According to HSE06, Sn3C2Si3 (P3m1) (remark: doubtful: it includes the strain energy of another functional's geometry) has a formation energy of 0.28 eV/atom. At the PET-OMAD-S (machine-learned potential) level, Sn3Ge3SeS3Te2 (P1) shows a volume of 24.5 Å³/atom.